Computed values

Crystal & Space group & System & Method & ε_∞ (AMSET input) \\
\hline
corundum-type In₂S₃ & - & - & perturbation theory (r2SCAN) & 7.9 \\
Cu₂CdGeSeS₃ & Cm & - & perturbation theory (r2SCAN) & 8.8 \\
La₄In₄O₁₁ & P1 & - & perturbation theory (r2SCAN) & 5.5 \\
SnGe₂O₆ & P4₂/mnm & temperature: 900, bands: hse06, carriers: holes, doping: 19 & perturbation theory (r2SCAN) & 4.1 \\
chalcopyrite AgGaSe₂ & - & - & perturbation theory (r2SCAN) & 7.7 \\
rock-salt BaPo & - & - & perturbation theory (r2SCAN) & 6.1 \\
Ba₂WO₅ & Pnma & - & perturbation theory (r2SCAN) & 4.2 \\
Li₂SnSe₃ & Cc & - & perturbation theory (r2SCAN) & 5.1 \\
In4Sb2S9 & P-3c1 & - & perturbation theory (r2SCAN) & 10.2 \\
FeSbTe & P2₁/c & - & perturbation theory (r2SCAN) & 24.9 \\
Bi₂ScS₄Cl & C2/m & - & perturbation theory (r2SCAN) & 8.6 \\
Mg₃SbN & Pm3̄m & - & perturbation theory (r2SCAN) & 10.4 \\